a mean-field microkinetic model on RPBE//rev-vdW-DF2 (worse than guessing on published processes) gives the Ru(dmpd)2/purge/O₃/purge cycle for thermal ALD of Ru on Ru(101̄5) (doses: 10 Pa for 2 s then 100 Pa for 10 s, with 5 s purges, dmpd: 2,4-dimethylpentadienyl) (remark: this model missed its lab check; every site acts as a step edge in the model; the precursor already loosens a ligand as it lands; the model has no sink for the precursor's carbon, so any that stays limits growth; saturation is unsure, as dense layers rebuild the surface; no growth of Ru, with solid RuO2 favoured; that may be false, as this functional puts deposition too far uphill) a net Ru growth per cycle (100 °C) of 0.00 atoms/nm².